Simulation summary

compound; space group; method; result
Ru4O3F9; P1, no. 1; DFT-r2SCAN; "mh* at 3° from [1−10] 9.4 m0; mh* at 9° from [110] 30 m0"
TbPaMoO6; P42nm, no. 102; DFT-r2SCAN; "hole effective mass mh* in the (001) plane 12 m0; hole mass parallel to the c-axis 10 m0"